First-principles data

crystal; symmetry; system; method; remark; result
Zr4ON (100); I41md, No. 109; top layer Zr, then Zr2ON; r2SCAN; -; surface energy σ 2.12 J/m^2
MgO; -; Sc migration by the vacancy mechanism, rock-salt, on Mg's site, paired with a vacancy of Mg, charge -1; r2SCAN; this method missed its lab check; migration barrier in all three dimensions 2.95 eV